DFT results

SnPb3STe3 (Pmm2) by B3LYP (remark: doubtful) → calculated band gap 1.16 eV
LiSn2Br5 (P-1), cell parameters taken from LiSn2Cl5 by GW (G0W0@r2SCAN) → calculated band gap 2.71 eV
Ga3VO7 (R3m), (11-20) in-plane biaxial strain of -1% by mTASK → calculated band gap 4.29 eV
ScAgCuIn (F-43m) by r2SCAN+SOC → calculated band gap 0.00 eV
ZrRuFePb (F-43m) by HSE06 hybrid DFT (remark: doubtful) → calculated band gap 0.97 eV
NiAg2Cu3 (P2/m) by HSE06 hybrid DFT → calculated band gap 0.00 eV
Li2SbTe (Amm2) by HSE06 hybrid DFT → calculated band gap 0.00 eV
tripotassium vanadate (I-42m) by HSE06 hybrid DFT → calculated band gap 5.19 eV
SrCaF4 (Cmmm) by ωB97X → calculated band gap 13.30 eV
SrHfF6 (R-3m) by HSE06 hybrid DFT → calculated band gap 8.99 eV
lithium iodide (P-3m1), [1-100] axis strained uniaxially by +0.5% by HSE06+D3 → calculated band gap 5.21 eV [measured: unstrained LiI (NaCl structure, Fm-3m): band gap = 6.1 eV]
sodium yttrium oxide (I41/amd) by HSE06 hybrid DFT → calculated band gap 5.99 eV
CdPb2S3 (Immm) by DFT (PBEsol) → calculated band gap 0.41 eV
In4Al2P3Sb3 (P3m1), [11-20] axis strained uniaxially by +0.8% by mBEEF → calculated band gap 0.00 eV
TiTa2Ru (I4/mmm) by r2SCAN meta-GGA → calculated band gap 0.00 eV
PbCd2SeTe2 (Cm) by HSE06 hybrid DFT → calculated band gap 1.77 eV